Calculated properties

Task: estimate the r²SCAN result for WPt$_{2}$ (Cmcm).
Answer: electric field gradient V$_{zz}$ at W 11.0 ×10²¹ V/m² and asymmetry parameter of the electric field gradient at W 0.94

Q: What does r2SCAN+rVV10 give for Ba$_{4}$Pd (I4/mmm)?
A: The Ba 5d partial density of states at the Fermi level per eV per Ba atom is 0.60 and the Pd 4d partial density of states at the Fermi level per eV per Pd atom is 0.022.

Task: estimate the r²SCAN result for CoNi$_{2}$CuN (P4/mmm).
Answer: Co 3d electron count per atom (filled states) 7.6, DOS-weighted average of E − E$_{F}$ over occupied Co 3d states -2.75 eV, Ni 3d electron count per atom (filled states) 8.8, DOS-weighted average of E − E$_{F}$ over occupied Ni 3d states -2.00 eV, Cu 3d electron count per atom (filled states) 9.8 and DOS-weighted average of E − E$_{F}$ over occupied Cu 3d states -2.50 eV

Q: What does r²SCAN give for Y2Cu3Ga6 (P-62m)?
A: The ħω_p (intraband, unscreened) is 4.12 eV, the lowest principal unscreened plasma frequency is 3.38 eV, the lowest plasmon energy is 14.20 eV, the α$_{s}$ (opaque sample) is 41 %, the luminous transmittance of a 10 nm thick film is 23 % and the hyperbolic bandwidth is 0.00 eV.

Task: estimate the r²SCAN result for Zr$_{6}$RhBi$_{2}$ (P$\bar{6}$2m) (remark: metallic, and in good metals electrons carry most of the heat).
Answer: ratio of bulk modulus to shear modulus 1.88, v$_{l}$ 4.74 km s⁻¹, sound velocity v$_{T}$ (shear mode) 2.65 km s⁻¹, v$_{m}$ 2.95 km s⁻¹, θ$_{D}$ 310 K and minimum lattice thermal conductivity 0.70 W/(m·K)

Q: What does r2SCAN + spin-orbit coupling give for TlPd$_{3}$O$_{4}$ (Fm$\bar{3}$m)?
A: The VB spin splitting is 0.00 meV, the k-linear spin-splitting coefficient of the valence band is 0.00 eV Å, the conduction-band spin splitting is 0.00 meV and the SOC-induced spin-splitting parameter α (conduction band) is 0.00 eV Å.

Task: estimate the r²SCAN result for BaPdSi$_{3}$ (I4mm).
Answer: average imaginary part of the interband relative permittivity (800–2500 nm) 32

Task: estimate the r²SCAN result for KHgIn$_{3}$ (I4mm).
Answer: L* (CIELAB colour) 83, CIELAB a* -4, b* (CIELAB color) 7 and metric chroma C*$_{ab}$ 8

Task: estimate the r2SCAN shifted to the HSE06 gap result for Ba$_{2}$RuO$_{2}$Se$_{2}$ (C2/m).
Answer: refractive index for 589 nm light polarised at an angle of 20° to the a-axis 2.66, n (λ = 589 nm, E at 11° to c) 3.24 and n$_{b}$(589 nm) 3.52

Task: estimate the r²SCAN result for Pu$_{2}$O$_{2}$(CN$_{2}$) (P$\bar{3}$m1).
Answer: O 2p electron count per atom (filled states) 4.7, normalized first moment of the occupied O 2p projected density of states about the VBM -4.64 eV, N 2p electron count per atom (filled states) 3.8 and normalized first moment of the occupied N 2p projected density of states about the VBM -5.49 eV

Q: What does r²SCAN give for La2NiCu3Sn4 (P-4m2)?
A: The average QTAIM atomic volume of La is 23.3 Å3, the average QTAIM atomic volume of Ni is 16.8 Å3, the average QTAIM atomic volume of Cu is 16.9 Å3 and the average QTAIM atomic volume of Sn is 24.5 Å3.

Q: What does r²SCAN give for La$_{2}$NiCu$_{3}$Ge$_{4}$ (P$\bar{4}$m2)?
A: The La 5d electron count per atom (filled states) is 2.3, the DOS-weighted average of E − E$_{F}$ over occupied La 5d states is -2.70 eV, the La 4f electron count per atom (filled states) is 0.2, the DOS-weighted average of E − E$_{F}$ over occupied La 4f states is -1.89 eV, the Ni 3d electron count per atom (filled states) is 8.9 and the DOS-weighted average of E − E$_{F}$ over occupied Ni 3d states is -1.72 eV.